Computed values

Within SCAN, MnMoP2 in P-6m2, No. 187 (at a pressure of 3 GPa) is found to have a density of states within about 0.4 eV of the Fermi level of 0.406 states/eV per atom and a largest spin moment on one atom of 2.227 μB. Within PBE, V2WMoS8 in P-6m2, No. 187 is found to have a density of states within about 0.4 eV of the Fermi level of 0.272 states/eV per atom, a spin polarisation near the Fermi level of -22.25 % and a largest spin moment on one atom of 0.917 μB.